First-principles data

*CH3C(CH)C(CH)CH3 → *CH3C(C)C(CH)CH3 + *H on the Al/Ru-terminated RuAl(110) facet by rev-vdW-DF2 (remark: not checked against measurements) -> ΔE_rxn (species adsorbed separately) -0.41 eV
the reaction cyclo[CH2CH2CH2CH2CH2]* → cyclo[CH2CH2CH2CH2CH]* + H* on Si-terminated HfSi(210) (axes b < c < a) by r2SCAN+rVV10//rev-vdW-DF2 (remark: not checked against measurements) -> ΔE_rxn (species adsorbed separately) 0.51 eV
Co–F bond cleavage CoF* → Co* + F* on the Co/Si-terminated (110) face of CoSi2 by rev-vdW-DF2 (remark: this method puts whole depositions too far uphill) -> ΔE_rxn (species adsorbed separately) -2.37 eV
CH3OH* + Cl* → CH3O* + HCl* on Rh(211) (5.6 Cl/nm² precoverage), in-plane cell area 1.07 nm² by RPBE//rev-vdW-DF2 (remark: not checked against measurements) -> ΔE_rxn (species adsorbed separately) 0.73 eV
(01-12) GaF3 at the fivefold site, ligand transfer F* + TiCl4 → Cl* + TiFCl3, which hands Cl to a top Ga atom (originally bonded to 5 F), surface area of 2.01 nm² per cell by RPBE//r2SCAN+rVV10 (remark: not checked against measurements; the ligand ends on another atom) -> reaction energy from the most stable bound state found to the separated products -0.21 eV
the reaction Ti(CH3)2(Cp)* → Ti(CH3)2* + (Cp)* on Si/Ti-terminated Ti5Si3(0001) by rev-vdW-DF2 (remark: this method puts whole depositions too far uphill; the program warned about an electronic state) -> ΔE_rxn (species adsorbed separately) -0.10 eV
cleavage of CH2CCH* into CH2CC* and H* on Al/Cu-terminated η2-CuAl(001) (setting with b shortest and a longest) by r2SCAN+rVV10//rev-vdW-DF2 (remark: not checked against measurements) -> ΔE_rxn (species adsorbed separately) 0.63 eV
CH3CH2I* → C2H5* + I* on Mo(110) precovered with 2.7 CH2CHCH2/nm², in-plane cell area 1.12 nm² by optB88-vdW//rev-vdW-DF2 (remark: not checked against measurements) -> ΔE_rxn (species adsorbed separately) -1.97 eV